Formula	System	Functional	Remark	Result
nitrogen incorporated in place of oxygen in a low-density amorphous InGaZnO₄ network (mass density 4.75 g/cm³)	first shell of the O site before the defect is introduced: Ga at 1.84 Å, In at 2.04 and 2.11 Å	HSE	a learned potential made the glass; not checked against measurements, and a related check on crystals missed; the RPA puts such levels lower in energy; one site in one model	transition level below conduction band (+1/-1) 0.59 eV
interstitial H in amorphous In-Sn-Zn oxide (In:Sn:Zn = 1:1:1)	150-atom sample no. 1	DD-PBE0	a learned potential made the glass; not checked against measurements	transition level below conduction band (+1/-1, between each charge's most stable site, counting only the hydride at -1) -1.06 eV; transition level below conduction band (+1/-1, between each charge's most stable site) -0.73 eV
chlorine substituting for oxygen in amorphous gallium zinc oxide with Ga:Zn = 1:1	on a threefold-coordinated O site with Ga (1.84, 1.86 Å) and Zn (1.94 Å) neighbors in the pristine host	HSE	a learned potential made the glass; not checked against measurements; one site in one model; one of its charges may have a lower form; includes a lasting rearrangement of the glass	transition level below conduction band (+1/-1) -0.26 eV
interstitial O in amorphous In-Ga-Zn oxide (In:Ga:Zn = 1:1:2)	at a site where it rests at charge 0 as a peroxide ion, with O bonded to Zn at 1.97 Å, In at 2.17 Å, and O bonded to Zn at 2.06 Å, Zn at 2.06 Å, Zn at 2.41 Å	HISS	a learned potential made the glass; not checked against measurements, and a related check on crystals missed; a single hole may be bound too weakly; one site in one model	transition level below conduction band (0/-1) 0.61 eV; transition level below conduction band (-1/-2) 1.89 eV; transition level above valence band (0/-1) 2.86 eV; transition level above valence band (-1/-2) 1.58 eV